According to r²SCAN+rVV10, Te3 Tl5 (I4/mcm) has an elongation of the equilibrium shape of 1, a flatness of the equilibrium shape of 1.06, a share of the equilibrium shape on its main form of face of 33 %, a mean surface energy of the equilibrium shape of 0.37 J/m², a formation energy of a 5 nm particle of -0.247 eV per atom and a sphericity of the equilibrium shape of 0.97.

At the r2SCAN meta-GGA level, YZnGe (P63/mmc) shows an elongation of the equilibrium shape of 1, a flatness of the equilibrium shape of 1.08, a mean surface energy of the equilibrium shape of 1.24 J/m², a formation energy of a 5 nm particle of -0.576 eV per atom, a sphericity of the equilibrium shape of 0.94 and a share of the equilibrium shape on {0001} of 1.4 %.

At the r2SCAN meta-GGA level, the (211) surface of Ta4NiAl (P4/mcc) (no spin) shows a work function of 4.4 eV.

According to r²SCAN+U, In7 O28 Sn1 V8 (C2) has a density of 5.00 g/cm³, an energy above competing phases of 44 meV/atom and a states at Fermi level of 0.15 per eV per atom.

According to r²SCAN+rVV10, Mg2HfN2 (P-3m1) has a barrier to sliding of 7.12 meV/Å² and a barrier to sliding, at the harder gap if there are two of 7.12 meV/Å².

At the HSE06 hybrid DFT level, As1 In4 P3 (Amm2) shows a calculated band gap of 1.1 eV.

According to r2SCAN meta-GGA, NiRhGa (C2/m) has a magnetic moment of 0.2 μB per atom.

According to r²SCAN+U, Mg1 O3 V1 (Cmcm) (element: O, face: (0 1 0)) has an energy of a vacancy of O in a face of 4.48 eV.